SevenNet-0 (machine-learned potential) run on ScPd2In7 (I4/mmm) finished: wavenumber of the lowest-lying optical phonon at the Brillouin zone centre (negative if imaginary) = 30.69 cm⁻¹
r²SCAN run on Nb2Ru3In (P4/mmm), (110)-oriented surface, 6.7 Å film finished: surface formation energy = 1.91 J m-2